Computed values

[transition-state theory on HSE06-D3(BJ)//r2SCAN+rVV10 with a ωB97M-V cluster correction] amorphous SiO2 with 4.1 OH per nm², etch step (*O)2Si(OH)2 + H2O(g) + NH3(g) → (*O)Si(OH)3 + *OH + NH3(g) (H2O breaking the Si-O back bond, with NH3 as the proton's relay; once the site has reacted with 1 H2O), at the Si that starts bonded to O at 1.61, O at 1.63, O at 1.63 and O at 1.63 Å, whose 1.63 Å bond breaks, 1.45 nm² cell (remark: r2SCAN+rVV10 missed its lab check on barriers; a higher saddle may lie on the way; one patch of a glass that a learned potential made; one site of one small amorphous model; the products lie above the transition state; the surface is metastable, as it has a lower form): log10 of the elementary-step rate constant in s⁻¹ from the adsorbed state at T = 25 °C = -7.6, log10 of the elementary-step rate constant in s⁻¹ from the adsorbed state at T = 250 °C = 0.8, log10 of the elementary-step rate constant in s⁻¹ from the adsorbed state at T = 600 °C = 5.4
[r2SCAN] interstitial H near the interface of Al2O3 on As-terminated In0.5Ga0.5As(001), 0.3 Å into the amorphous Al2O3 from interface 2, the lower As-terminated (001) face of In0.5Ga0.5As against Al2O3, bonded to 1 O at charge +1, bonded to 2 Al at charge -1, Fermi level at the VBM of In0.5Ga0.5As, against H2 molecules (remark: one site in one model; includes a wider rearrangement of the stack; not checked against measurements): formation energy for a defect charge of +1 = 0.33 eV
[HSE06 (partly with r2SCAN force constants) + T-matrix and Boltzmann transport] 3C-CSi [#216], Ni in an interstitial position (Ni_i), neutral, 1e20 defects/cm³ (remark: the same calculation in r2SCAN missed its lab check; may not be converged in the phonon mesh): thermal conductivity (lattice part, 200 K) = 335 W/m-K, thermal conductivity (lattice part, 400 K) = 194 W/m-K, thermal conductivity (lattice part, 600 K) = 138 W/m-K
[ωB97M-V//ωB97X-D3(BJ)] gaseous IrBr2, name: iridium dibromide: Ir 5d AO contribution to the excess-electron MO (optimized anion) = 92 %, Br 4p AO contribution to the excess-electron MO (optimized anion) = 7 %, √⟨r²⟩ of the excess-electron orbital at the anion's equilibrium structure = 1.3 Å
[r2SCAN+rVV10] Fe single atom on defective free-standing 1H-MoS2 monolayer with a seven-atom vacancy (1 Mo + its 6 S neighbours), where it lands: net atomic charge of Fe from Bader analysis = 0.28 e, Hirshfeld spin population of Fe, N↑ − N↓ = 3.50 Bohr magnetons, total spin moment of the cell = 2 Bohr magnetons, shortest Fe–Mo interatomic distance = 2.98 Å
[rev-vdW-DF2] adsorbed IrH(PF3)2 on Ir(111) (remark: some starts fell apart, so it may be short-lived): net Bader charge of the adsorbate = 0.04 e, change in work function due to adsorption of one adsorbate per 1.03 nm² = 0.00 eV, largest harmonic frequency of the adsorbed species = 1481 1/cm
[binary-encounter-Bethe (BEB) theory on Hartree-Fock orbitals with an ωB97M-V threshold] gaseous GeH2(NH2)2, name: diaminogermane (remark: not checked against measurements): total electron-impact ionization cross section at 70 eV = 9.40 Å², total electron-impact ionization cross section at 100 eV = 9.07 Å², total electron-impact ionization cross section at 200 eV = 7.11 Å², total electron-impact ionization cross section at 500 eV = 4.12 Å², total electron-impact ionization cross section at 1000 eV = 2.48 Å²
[HSE06] monoclinic ZrO2 [P21/c], Te on O's site, on the O site with 4 Zr neighbours at a mean 2.21 Å, net spin 0 μB at charge +4 and 1 μB at charge +3 (remark: it has rearranged away from the named sites; one charge is never the lowest (negative U); an unsure charge correction; the host also self-traps holes; such values missed their lab check): full width at half maximum of the emission band at 0 K for hole capture at charge +3 = 0.55 eV
[r2SCAN+rVV10] P4mm PbTiO3(001) slab between two SrO-terminated SrRuO3(001) electrodes held at the same potential, 21 cation planes thick, ending in TiO2, cubic perovskite SrRuO3 strained to fit the film, abrupt single-domain model (remark: not checked against measurements; sensitive to spin; carriers spilled into the film in r2SCAN+rVV10, so barriers and fields reflect a pinned band edge, not the interface): normal component of the electric field within the film (negative if directed against the polarisation) = -4.4 MV/cm
[HSE06 on r2SCAN geometries] ZnO (hexagonal, P63mc) with 2.78% Ta occupancy on the Zn site (1.2×10²¹ cm⁻³), periodic array of neutral dopants, at the undoped r2SCAN lattice, site symmetry 3m, no spin-orbit coupling (remark: not checked against measurements; its carriers are neither clearly free nor bound): mean energy of the lowest Ta d level in the conduction band (above the valence band edge) = 4.97 eV, bottom of the lowest Ta d level in the conduction band (above the valence band edge) = 4.89 eV, top of the lowest Ta d level in the conduction band (above the valence band edge) = 5.03 eV, filling of the lowest Ta d level in the conduction band = 0.0 %, share on Ta of the lowest Ta d level in the conduction band = 46 %
[CCSD(T)//ωB97X-D3(BJ)] the gas-phase oxidative addition RhCl(PF3) + H2O → RhH(OH)Cl(PF3) (remark: the same calculation in ωB97M-V missed its lab check on activation energies; its basis overbinds saddles with such heavy atoms, so the barrier is probably too low): enthalpy of activation at 298 K (triplet pathway, from separated reactants) = 127.4 kJ/mol
[r2SCAN on HSE06 geometries] cubic O3Y2 [#206], H in an interstitial position (H_i), charge 0, spin 1/2, about C3 symmetry, nucleus: Y with 6 O at 2.25 to 2.33 Å, 4.2 Å from the atom with the most spin, mean of 3 alike (remark: this charge is never the stable one; the isotropic part lacks core polarization): isotropic part of the ⁸⁹Y hyperfine tensor = -0.34 MHz, anisotropic ⁸⁹Y hyperfine parameter b (A∥ = a + 2b) = -0.13 MHz
[PBE0-D3(BJ)//ωB97X-D3(BJ)] SnI2 + F⁻ channel of DEA to gaseous SnFI2 (remark: not checked against measurements): thermodynamic energy threshold E_thr at 0 K = -0.12 eV
[DLPNO-CCSD(T)/CBS//B3LYP-D4 plus ωB97M-V/SMD solvation] aqueous cleavage of the Si-Si bond of SiH2-SiH2 in the ring SiH2(SiH2)3 (a cluster model of amorphous silicon) by F⁻, 3 further explicit waters, etchant at 1 mol/L, associative path (remark: this method missed its lab check): ΔGRC relative to isolated reactants (T = 25 °C) = 27.5 kJ/mol, relative Gibbs energy of TS1 (Si-F formation, 25 °C, separated reactants taken as zero) = 57.4 kJ/mol, ΔG(INT1, adduct) at 25 °C relative to separated reactants = 43.5 kJ/mol, free energy of the second transition state (Si–Si bond breaking) with respect to the isolated reactants at 25 °C = 46.2 kJ/mol, second-intermediate free energy referenced to the free reactants (bond broken, entering group bonded to the centre, 25 °C) = 39.7 kJ/mol, Gibbs free energy of intermediate 3 (bond cleaved, new group on the central atom) relative to the separated reactants at 25 °C = 42.5 kJ/mol
[HSE06] O vacancy with added F near the interface of orthorhombic Hf0.5Zr0.5O2(100) on amorphous SiO2, 0.7 Å into the orthorhombic Hf0.5Zr0.5O2 from interface 1 (remark: one site in one model; not checked against measurements): binding energy (positive if bound) relative to interstitial F 3.5 Å into the orthorhombic Hf0.5Zr0.5O2 (Fermi level at the VBM of orthorhombic Hf0.5Zr0.5O2) = -0.82 eV, binding energy (positive if bound) relative to interstitial F 3.5 Å into the orthorhombic Hf0.5Zr0.5O2 (Fermi level at mid-gap of orthorhombic Hf0.5Zr0.5O2) = 2.87 eV, binding energy (positive if bound) relative to interstitial F 3.5 Å into the orthorhombic Hf0.5Zr0.5O2 (Fermi level at the CBM of orthorhombic Hf0.5Zr0.5O2) = 1.29 eV
[r2SCAN-D4/SMD//B3LYP-D4] the aqueous cleavage of the Si-O bond of SiF3-OSi(OSiH3)3 (a cluster model of SiO2) by HF, 3 further explicit waters, etchant at 1 mol/L, associative path (remark: this method missed its lab check): Gibbs energy ΔG of the fourth TS (silicon–oxygen bond cleavage and hydrogen transfer) relative to the separate reactants at 25 °C = 19.9 kJ/mol, ΔG of the product complex vs. separated reactants (25 °C) = 2.3 kJ/mol
[rev-vdW-DF2//r2SCAN+rVV10] initially bare bixbyite In2O3(111), after adsorbing 6.8 HBr per nm², 1.78 nm² cell (remark: a rebuilt layer, which a real surface needn't reach): vacuum potential energy step change from the unmodified surface, relative to the deep-slab potential = 1.34 eV
[r2SCAN] GaP [#216], coherent twin interface on the (111) plane, a rotation twin, repeated every 34 Å (remark: not checked against measurements): theoretical band-gap shrinkage = 0.013 eV, ΔE_VBM (E_VBM minus that of the perfect crystal) = 0.012 eV, CBM shift relative to the perfect crystal = -0.001 eV
[scalar-relativistic Hartree-Fock] an isolated pair of neutral Cr and Y atoms, lowest electronic state found, head-on collision, by centre-of-mass energy (remark: not checked against measurements): distance of closest approach at 3 eV = 2.091 Å, distance of closest approach at 10 eV = 1.643 Å, distance of closest approach at 30 eV = 1.330 Å, distance of closest approach at 100 eV = 1.038 Å, distance of closest approach at 300 eV = 0.808 Å, distance of closest approach at 1000 eV = 0.579 Å
[LAK on r2SCAN geometries] amorphous InGaZnO4 of low density (5.24 g/cm³), O atom (bonded to 1 In and 2 Ga at 1.86 to 2.17 Å), defect-free, quenched sample 6 (remark: such values missed their lab check; a learned potential made the glass): nuclear quadrupole coupling constant C_Q of ¹⁷O = 4.40 MHz
[r2SCAN] amorphous In-Ga-Zn oxide (In:Ga:Zn = 2:2:1), H atom (of a hydroxyl; nearest O at 0.970 and 2.11 Å; its O has Zn at 2.10 Å (which has 5 O), In at 2.23 Å (5 O), Ga at 2.30 Å (4 O)) at interstitial H (charge -1; as a hydroxyl; nearest metals Zn at 2.5 Å, Ga at 2.5 Å, In at 2.7 Å, Ga at 2.8 Å and Ga at 2.8 Å) (remark: such values missed their lab check, which had only other elements; a learned potential made the glass; metals trap two of the electrons, and in HSE06 such forms are almost never as stable as charge +1): ²H QCC (C_Q) = 0.285 MHz, ηQ = 0.06
[a mean-field microkinetic model on optB88-vdW//rev-vdW-DF2 (worse than guessing on published processes)] thermal atomic layer deposition of Mo on Mo(110) using Mo((CH3)3CN)2(N(CH3)2)2 followed by H2O, doses: 10 Pa for 2 s then 100 Pa for 10 s, with 5 s purges (remark: this model missed its lab check; the model has no sink for the precursor's carbon, so any that stays limits growth; saturation is unsure, as dense layers rebuild the surface; no growth of Mo, with solid C favoured; that may be false, as this functional puts deposition too far uphill): net areal density of Mo atoms added per cycle at 100 °C = 0.00 atoms/nm², net areal density of Mo atoms added per cycle at 200 °C = 0.00 atoms/nm²
[optB88-vdW//rev-vdW-DF2] CH2NH2* → CH2* + NH2* on Ru/Si-terminated RuSi(110) with the CsCl structure (remark: the same calculation in rev-vdW-DF2 missed its lab check; the barrier may be too low, as DFT didn't follow the whole path): barrier height from the adsorbed reactant to the transition state = 1.13 eV
[r2SCAN] amorphous indium gallium zinc oxide with an atomic ratio of In:Ga:Zn = 5:1:6, interstitial H (charge 0; as H on metal; nearest metals Zn at 1.7 Å, In at 2.5 Å, Zn at 3.1 Å, In at 3.1 Å and In at 3.3 Å) (remark: not checked against measurements; a learned potential made the glass; the structure isn't a minimum in HSE06; this form is never the stable one in HSE06): RMS field spread σB of the whole In, Ga and H EPR hyperfine pattern about its center of gravity = 19.0 mT, rms width of the whole ESR spectrum from In, Ga and H hyperfine coupling with the dominant nucleus omitted = 12.3 mT, spin participation ratio (as a fraction of a cell of about 160 atoms) = 0.032